Computed values

| crystal | symmetry | system | functional | remark | result |
|---|---|---|---|---|---|
| amorphous Ga-Zn-O with Ga:Zn = 2:1 | - | O atom (bonded to 1 Ga and 2 Zn at 1.82 to 1.94 Å), non-defective cell, melt-quench realization 5 | HSE06 on r2SCAN geometries | such values missed their lab check; a learned potential made the glass | quadrupole coupling C_Q of ¹⁷O 4.13 MHz |
| amorphous La2O3 | - | reaction La-O + HCl → La-Cl + H-O of one molecule with one La-O bond, at one 2.41 Å bond picked as typical, with the attacked La bonded to 6 O, and the leaving O to 4 La at angles of 95°, 98° and 110° to the bond | r2SCAN+rVV10 | this method missed its lab check on reaction energies; a learned potential made the glass; other bonds change too; the search is unsure in glasses with a metal; the molecule falls apart with no barrier; the attacked bond doesn't fully break | free energy of reaction (each gas at 1 bar, 25 °C) -1.10 eV; free energy of reaction (each gas at 1 bar, 400 °C) -0.51 eV; free energy of reaction (each gas at 1 bar, 900 °C) 0.25 eV |
| wurtzite gallium nitride | - | Beᵢ–Li_Ga complex, overall spin moment 1 μB when the defect charge is +1, 0 μB when it is 0 | DD-r2SCAN | it has rearranged away from the named sites; the same atoms are lower as another defect; such barriers missed their lab check, and real ones can be far lower | classical capture barrier from the configuration-coordinate curves (electron capture at charge +1) 2.10 eV |
| transition state of the gas-phase ligand exchange Ru(C2H5)Cp(CO)2 + SiH2I2 → RuCpI(CO)2 + SiH2ICH2CH3 | - | S = 0 pathway | ωB97X-D3(BJ) | - | magnitude of the imaginary frequency 93 cm-1; total Hirshfeld charge on the first reactant's atoms 0.49 e |
| tetragonal strontium titanate | I4/mcm, No. 140 | point defect Cu_Ti, overall spin moment 0 μB when the defect charge is +1, 1 μB when it is 0 | DD-r2SCAN | a lower electronic state was found; depends on the cell's size; may include a distortion of the host itself; such barriers missed their lab check, and real ones can be far lower | classical capture barrier from the configuration-coordinate curves (electron capture at charge +1) 0.48 eV; Marcus capture barrier (electron capture at charge +1) 0.56 eV; classical capture barrier from the configuration-coordinate curves (hole capture at charge 0) 0.03 eV; Marcus capture barrier (hole capture at charge 0) 0.04 eV |
| amorphous 1:2:1 indium-gallium-zinc oxide | - | O atom (bonded to 1 In, 1 Ga and 1 Zn; 3.10 Å from the defect) at interstitial H (charge -1; as a hydroxyl; nearest metals Zn at 2.5 Å, Ga at 2.5 Å, Ga at 2.6 Å, Zn at 2.9 Å and Ga at 3.1 Å) | r²SCAN | such values missed their lab check; a learned potential made the glass; it may ionize in a larger cell; metals trap two of the electrons, and in HSE06 such forms are almost never as stable as charge +1; includes a lasting rearrangement of the glass | quadrupole coupling C_Q of ¹⁷O 4.91 MHz; field-gradient asymmetry η 0.47 |
| freestanding 5-cation-layer (001) slab cleaved from bulk C2/m β-Ga₂O₃ | - | indices based on a 12.2 × 3.0 × 5.8 Å unit cell, bare surfaces | LDA on r2SCAN+rVV10 geometries | not checked against measurements | magnitude of the difference between its faces' vacuum levels 1.18 eV |
| amorphous 3:2:1 indium-gallium-zinc oxide | - | Ga atom (bonded to 5 O; 2.61 Å from the defect) at an O vacancy holding two H (charge +2; as one H on metal and a hydroxyl; the missing O was bonded to 2 In, 1 Ga and 1 Zn; nearest metals Zn at 1.8 Å, Ga at 1.9 Å, In at 2.8 Å, In at 2.8 Å and In at 3.2 Å) | LAK on r2SCAN geometries | such values missed their lab check; a learned potential made the glass | quadrupole coupling C_Q of ⁷¹Ga 26.4 MHz |
| amorphous In-Ga oxide (In:Ga = 1:2) | - | Ga atom (bonded to 5 O at 1.88 to 2.17 Å), defect-free, quenched sample 5 | r²SCAN | such values missed their lab check; a learned potential made the glass | quadrupole coupling C_Q of ⁷¹Ga 24.9 MHz; field-gradient asymmetry η 0.30 |
| SiO2 on the polar faces of 4H-SiC | - | Si atom (bonded to 1 N at 1.78 Å and 3 C at 1.91 to 1.94 Å; bonded to the added N; 1.3 Å into the 4H-SiC from the interface at the C face (000-1) of 4H-SiC) at a C dangling bond (backed by three Si) with N in place of the C (charge 0; 0.9 Å into the 4H-SiC from the interface at the C face (000-1) of 4H-SiC) in a stack | PBEsol ΔSCF on HSE06 geometries | atoms' shifts narrowly missed their lab check; one small model of the interface; the frozen core made Si's shifts 12% too large in test molecules | core-level Si 2p binding-energy shift (relative to the mean line inside the 4H-SiC without the defect) 0.72 eV; initial-state part of the Si 2p shift (relative to the mean line inside the 4H-SiC without the defect) 0.58 eV; final-state (screening) part of the Si 2p shift (relative to the mean line inside the 4H-SiC without the defect) 0.14 eV |
| In grain-boundary diffusion in fcc Rh along the Σ5 (210)[001] symmetric tilt boundary | - | - | PBEsol | the same calculation in r2SCAN missed its lab check | activation energy including any defect formation (along [001]) 2.45 eV; activation energy including any defect formation (along [1-20]) 2.80 eV; activation energy in the easiest direction minus the bulk's -1.31 eV; activation energy in the easiest direction minus the bulk's, plus the segregation energy -2.15 eV |
| a-Al₂O₃ with OH coverage of 7.2 nm⁻² | - | surface O atom (bonded to 3 Al, and to Hf of the adsorbate; 1.8 Å below the adsorbate-free surface's top heavy atom) beside intact adsorbed Hf(OEt)4, at a coverage of 0.45/nm² | PBEsol ΔSCF on r2SCAN+rVV10 geometries | its lab check passed, but had no case like this; one small patch, and a learned potential made the glass; the surface is metastable, as it has a lower form; a bond of the surface opens | core-level O 1s binding energy (from the vacuum level of the adsorbate-free surface, calibrated to one measured line) 535.73 eV; core-level O 1s binding-energy shift (relative to the substrate's own line) -0.31 eV |
| amorphous In-Zn-O with In:Zn = 2:1 | - | In atom (bonded to 6 O and 1 H; to 6 O without the defect; 2.01 Å from the defect) at interstitial H (charge -1; as H on metal; nearest metals Zn at 1.9 Å, In at 2.0 Å, Zn at 2.1 Å, Zn at 2.8 Å and In at 3.3 Å) | LAK on r2SCAN geometries | such values missed their lab check, which had only other elements; a learned potential made the glass; usually not the lowest form at this charge; the sign means little, as η is near 1 | quadrupole coupling C_Q of ¹¹⁵In 107 MHz |
| zinc-blende GeSi | F-43m | interstitial Pt, ordered model, neutral | HSE06 (partly with r2SCAN force constants) + T-matrix | not checked against measurements; from a small supercell, whose images affect the defect strongly; the real, disordered material conducts heat much less well; rough, as an atom is too loosely held to be harmonic | lowest resonant phonon-scattering frequency (sharp or broad, from the scattering phase shifts) 1.0 THz |
| CH₂CHCHCH₂-precovered Ru(0001) (2.0 CH₂CHCHCH₂ per nm²) with adsorbed CH₃CHOH | - | periodic surface cell of 1.02 square nanometres | rev-vdW-DF2 | this method missed its lab check on clean surfaces | formation energy (against CH4(g), H2O(g) and H2(g)) 1.40 eV; change in adsorption energy from the clean surface (positive if weaker) 0.17 eV |
| vitreous MgAl₂O₄ | - | reaction Al-O + HF → Al-F + H-O of one molecule with one Al-O bond, one site chosen for a low-lying TS, bond length 1.76 Å, attacked Al neighbors: 4 O, leaving O neighbors: 2 Al + 1 Mg, angles to the bond: 109°, 151° | r2SCAN on r2SCAN+rVV10 geometries | barely checked against measurements; a learned potential made the glass; other bonds change too; probably about 0.2 eV too low, to judge by coupled cluster on molecules; the search is unsure in glasses with a metal; includes the molecule's move from another atom, where it may react more easily; the attacked bond doesn't fully break; a higher saddle may lie on the way | activation barrier (from the molecule's lowest state beside the bond) 0.11 eV |
| step in which adsorbed Pt(CH₃)₂(CO)₂ and adsorbed H react to give adsorbed Pt(CH₃)(CO)₂ and adsorbed CH₄ on Pt(111) | - | - | RPBE//rev-vdW-DF2 | this method puts whole depositions too far uphill; a ligand is bound by another atom than usual | reaction energy (each species adsorbed separately) -0.38 eV |
| Ni–CH₂CHCH₂ bond cleavage in adsorbed Ni(CH₂CHCH₂), giving Ni* + CH₂CHCH₂*, on Ni(111) | - | - | rev-vdW-DF2 | this method missed its lab check | activation barrier from the adsorbed reactant 0.42 eV |
| cubic diamond (carbon) | - | point defect S_C, charge -1, spin 1/2, about C2v symmetry, nucleus: C with 4 C at 1.54 to 1.55 Å, 4.57 Å from the atom with the most spin, mean of 2 alike | PBEsol on HSE06 geometries | probably depends on the cell's size | isotropic ¹³C hyperfine coupling a 18.5 MHz; axial ¹³C hyperfine coupling b (A∥ = a + 2b) -0.12 MHz; net spin on the atom (in its Voronoi cell) 0.005 electrons |
| dissociation of adsorbed ScCl₃ to adsorbed ScCl₂ and Cl on Sc/Si-terminated ScSi(010) (unit cell with c < a < b) | - | - | r2SCAN+rVV10//rev-vdW-DF2 | the same calculation in rev-vdW-DF2 missed its lab check | activation barrier from the adsorbed reactant 0.75 eV; energy of the transition state relative to the gas-phase reactant -3.47 eV |
| P on Si's site with added H near the interface of Si3N4 on Si(001) | - | 9.3 Å into the Si from interface 1 | r²SCAN | one site in one model; not checked against measurements | binding energy (positive if bound) relative to interstitial H 8.5 Å into the Si (Fermi level at the VBM of Si) -0.45 eV |
| silicon-I | - | Ge_Si–Au_Si complex, charge 0, spin 3/2, about C3v symmetry, nucleus: Ge with 3 Si at 2.38 Å and 1 Au at 2.52 Å, part of the defect, 2.52 Å from the atom with the most spin | HSE06 | the ground state is unsure; the isotropic part lacks core polarization | principal ⁷³Ge hyperfine value (smallest in size) -10.3 MHz; principal ⁷³Ge hyperfine value (middle in size) -10.3 MHz; principal ⁷³Ge hyperfine value (largest in size) -25.9 MHz |
| zircon-type ZrSiO₄ | - | point defect Mgᵢ | r2SCAN with HSE06 band edges | the carriers may be the host's own; a lower state may be missing; a charge may not be stable; such peaks were too low in GaN | emission peak if radiative (hole capture at charge +1) 4.62 eV |
| TaN | P-62m | Ge migration by the vacancy mechanism, on Ta's site, paired with a vacancy of Ta | PBEsol on r2SCAN geometries | the same calculation in r2SCAN missed its lab check; may not be converged with the cell's size; a structure wasn't relaxed in its final electronic state | activation energy of diffusion at a fixed vacancy concentration 4.53 eV |